Q: What does r2SCAN+rVV10 give for a surface Si atom (bonded to 3 Si, and to Ni of the adsorbate; 1.3 Å below the adsorbate-free surface's top heavy atom; one of 2 alike) beside the adsorbed product of the step Si-H* + NiCp2 → Si-Ni(C5H5)* + CpH on H-terminated Si(100)-(2×1) (one H per dimer atom) (surface coverage 0.85 nm⁻²) (remark: the product may have lower forms)?
A: The Si-Si bond length (min) is 2.30 angstrom, the max. Si-Si bond distance is 2.35 angstrom and the length of the Si-Ni bond to the adsorbed species is 2.25 angstrom.